{"formula": "Fe3Al2Si", "sg": "P-3m1", "xc": "DFT (r2SCAN)", "cell volume per atom [A^3/atom]": 11.0}
{"formula": "AgAlO₂ (silver aluminum oxide)", "sg": "P6₃/mmc", "case": "ε_biax = -1.2% in the (112̄0) plane", "xc": "DFT (PBEsol)", "median of the optical transition energies [eV]": 4.937, "energy difference ΔE with respect to the unstrained lattice [meV/atom]": 4.651, "mean in-plane stress σ∥ (positive = tensile) [GPa]": -5.478}
{"formula": "Zr₄O₂SbS", "sg": "P6̄m2", "case": "+0.75% shear deformation between [0001] and [11̄00]", "xc": "DFT (PBEsol)", "mean density of states in a window of roughly ±0.2 eV centred on EF [states/eV per atom]": 0.488, "energy difference ΔE with respect to the unstrained lattice [meV/atom]": 0.231, "shear stress [GPa]": 0.646}
{"formula": "Hf₂Ta₃Sb₄", "sg": "Cm", "xc": "MS2", "calculated bandgap energy [eV]": 0.00}
{"formula": "V₇Rh₆", "sg": "R3̄m", "xc": "DFT (r2SCAN)", "remark": "doubtful", "heat of formation [eV per atom]": -0.23}
{"formula": "Sn₂As₃O₁₀", "sg": "Cm", "xc": "DFT (r2SCAN)", "mean density of states in a window of roughly ±0.4 eV centred on EF [states/eV per atom]": 0.186}
{"formula": "AgMnInTe₃", "sg": "Cm", "case": "magnetic ordering: UUD", "xc": "B3LYP", "largest atomic spin magnetic moment [Bohr magnetons]": 4.311, "energy relative to the solution from a ferromagnetic initial guess [meV per Mn atom]": -47.15}
{"formula": "Ag₂S₃", "sg": "R3̄m", "xc": "rVV10", "cell volume per atom [A^3/atom]": 18.8}
{"formula": "AgLa₂O₃H", "sg": "Immm", "xc": "rVV10", "mean density of states in a window of roughly ±0.2 eV centred on EF [states/eV per atom]": 0.111}
{"formula": "CaCoRuGe₂", "sg": "I4̄m2", "case": "uniaxial [001] strain of +2.4%", "xc": "DFT-LDA", "calculated bandgap energy [eV]": 0.00}
{"formula": "Ga5P2As2Sb", "sg": "C2", "xc": "M11", "calculated bandgap energy [eV]": 5.54}
{"formula": "Sb2AsS2", "sg": "C2/m", "xc": "HSE06+D3", "cell parameter a [Å]": 10.80, "unit-cell edge length b [Å]": 3.932, "lattice constant c [Å]": 12.46, "density [g/cm3]": 5.282, "mean nearest-neighbour distance [Å]": 2.451, "conventional unit cell angle β [°]": 114.6, "experimental value": "density = 5.21 g/cm³ (paakkonenite)"}